We ran r2SCAN on HSE06 geometries on an iron substitutional on hafnium in ordered Hf0.5Zr0.5O2 [#7] (polar o-phase, (001) planes stacked Hf/Zr/Hf/Zr, q = +1, spin state S = 5/2, local symmetry ~C1) (remark: a lower, rearranged state exists) and found that its net spin on all the Fe atoms is 3.48 electrons, its net spin on all the Hf atoms is 0.00 electrons, its net spin on all the O atoms is 1.50 electrons and its net spin on all the Zr atoms is 0.01 electrons.